First-principles data

Calculations on IrCo₂Pd₂ (space group P4/n, #85) with MACE-MPA-0 (machine-learned potential) yield a bulk modulus of 201 GPa.

Calculations on FeZnSn2O6 (space group R3) with PET-OMat-S (machine-learned potential) yield a bulk modulus of 140 GPa.

Calculations on FeSn₄ (space group P4/mcc, #124) with GGA-PBEsol yield a bulk modulus of 68 GPa.

With MACE-MPA-0 (machine-learned potential), we obtain for Sn₂TaZrO₆ (space group R3m, #160) a bulk modulus of 94 GPa.

Calculations on MnRePt₆Ni (space group Fmm2, #42) with PET-OMat-S (machine-learned potential) yield a bulk modulus of 222 GPa.

With PET-OMat-S (machine-learned potential), we obtain for Er₃Co₂Zn (space group P4/mmm, #123) a bulk modulus of 74 GPa.

Calculations on La₃Fe₂N₆ (space group I4/mmm, #139) with PET-OMat-S (machine-learned potential) yield a bulk modulus of 142 GPa.

With MACE-MPA-0 (machine-learned potential), we obtain for NaAuCl4 (space group C2/c) a bulk modulus of 8 GPa.

With PET-OMat-S (machine-learned potential), we obtain for Pd₃Zn₈ (space group C2/m, #12) a bulk modulus of 111 GPa.

Calculations on LiZrRhSn (space group F4̄3m, #216) with MACE-MPA-0 (machine-learned potential) yield a bulk modulus of 138 GPa.

With PET-OMat-S (machine-learned potential), we obtain for Nb₂IrGa₃ (space group R3̄m, #166) a bulk modulus of 162 GPa.

Calculations on ZrCrIr₆ (space group P4/mmm, #123) with MACE-MPA-0 (machine-learned potential) yield a bulk modulus of 295 GPa.

With DFT-LDA, we obtain for NbMnAs (space group P6̄2m, #189) (remark: not the ground state; doubtful: it relaxed to a cell whose proportions differ from the given one's by over 8%) a bulk modulus of 240 GPa.

Calculations on CdSeO4 (space group Cmcm) with GGA-PBEsol yield a bulk modulus of 51 GPa.

Calculations on ordered W₀.₇₅Mo₀.₂₅S₁.₇₅Te₀.₂₅ (space group P3m1, #156) with GFN1-xTB (tight binding) (remark: doubtful: it relaxed to a cell whose proportions differ from the given one's by over 8%) yield a bulk modulus of 66 GPa.

With HSE, we obtain for CsRbMgFeH₆ (space group P3m1, #156) a bulk modulus of 23 GPa.

With SevenNet-0 (machine-learned potential), we obtain for V₄N (space group Pm3̄m, #221) (on the lattice of Mn4N) a bulk modulus of 531 GPa.

With r²SCAN, we obtain for Ga2TaBiO8 (space group Cmmm) (at 6 GPa) a bulk modulus of 235 GPa.

With r²SCAN, we obtain for In8As7Sb (space group P-4m2) a bulk modulus of 55 GPa.

Calculations on MoIr₅ (space group Cmmm, #65) with PET-OMat-S (machine-learned potential) yield a bulk modulus of 327 GPa.

Calculations on WAu₃ (space group Pmmn, #59) with PET-OMat-S (machine-learned potential) yield a bulk modulus of 173 GPa.

Calculations on Cr₃Au (space group Pm3̄n, #223) with PET-OMat-S (machine-learned potential) yield a bulk modulus of 150 GPa.

With PET-OMat-S (machine-learned potential), we obtain for CoAg₃Cu₄ (space group Pmm2, #25) a bulk modulus of 115 GPa.

With SevenNet-l3i5 (machine-learned potential), we obtain for FeSbP (space group Pmn2₁, #31) a bulk modulus of 109 GPa.